Computed values

Crystal  Symmetry  Case  Method  Remark  Surface energy [J/m²]
Ti₂MnCo₃ (011̄5) surface  R3̄m  -  DFT (r2SCAN)  -  2.38
ThMo6Se8  R-3  (10-11) surface  DFT (r2SCAN)  perhaps lowered by a distortion  0.57
LaPdIn (112̄1) surface  P6̄2m  differently terminated  DFT (r2SCAN)  -  1.02
cubic strontium titanium trioxide (211) surface  -  -  DFT (r2SCAN)  -  1.24
hafnium oxysulfide (HfOS)  P2₁3  (111)-oriented surface  r2SCAN+rVV10  -  1.12
actinium(III) iodide (AcI₃)  P2₁/m  (101̄)-oriented surface  r2SCAN+rVV10  -  0.20
L21 Co₂MnAl (110) surface  -  -  DFT (r2SCAN)  -  2.36
La₄NiAg (311) surface  F4̄3m  spin polarisation off  DFT (r2SCAN)  -  0.85
Y₄O₃I₄ (013) surface  Pmm2  -  r2SCAN+rVV10  may be polar  0.49
ZrSnO4  P2/c  (010) surface  DFT (PBEsol)  -  1.32
Aurivillius-phase Bi₂W₂O₉ (211) surface  Pbcn  -  DFT (r2SCAN)  -  0.72
Pb16HgZr15O48  R3  (11-20) surface  DFT (r2SCAN)  -  1.13
beryllium selenide (BeSe)  P4₂/mnm  (301)-oriented surface  DFT (r2SCAN)  -  0.43
Ti3NbGaGe7  C2  (13-2) surface  DFT (r2SCAN)  -  1.46
Sr2Al2O5  Ima2  (310) surface  DFT (r2SCAN)  -  1.21
calcium monoaluminate (CaAl₂O₄)  P2₁/c  (110)-oriented surface  DFT (r2SCAN)  -  1.50
RhBi₂ (0001) surface  P31m  -  DFT (r2SCAN)  -  0.19
silver nickel oxide (AgNiO₂)  Pmmn  (101)-oriented surface  DFT (r2SCAN)  -  1.14
TlScO₂ (101̄1) surface  R3̄m  -  r2SCAN+rVV10  -  0.73
ZrRh2Bi  I4/mmm  (110) surface  DFT (PBEsol)  -  1.23
Ca₂TeSe (100) surface  Fd3̄m  -  r2SCAN+rVV10  -  0.49
antiperovskite La₃SnC (110) surface  -  -  DFT (r2SCAN)  perhaps lowered by a distortion  0.83
Mg₃B₂N₄ (110) surface  I2₁3  -  DFT (r2SCAN)  -  1.16
TiMnAl (013) surface  Imma  -  DFT (r2SCAN)  -  1.89
Ga₃₂As₈P₂₃N (211) surface  I4̄2m  -  DFT (r2SCAN)  -  1.00
LaNiIr (013) surface  Imma  spin polarisation off  DFT (r2SCAN)  -  1.41
Sc₂Mg₇ (011̄2) surface  R3m  -  DFT (r2SCAN)  -  0.97
Zn₂GaGeSiAs₅ (041) surface  C222₁  -  r2SCAN+rVV10  -  0.92
NaHfPd₆ (100) surface  P4/mmm  -  DFT (r2SCAN)  -  1.22
Sc₇O₆N₂ (027) surface  Cmcm  -  DFT (r2SCAN)  -  1.53
Zr3NbP8  Pm  (10-2) surface  DFT (r2SCAN)  -  1.19
Zn₂NCl (011) surface  Pna2₁  -  DFT (r2SCAN)  -  0.73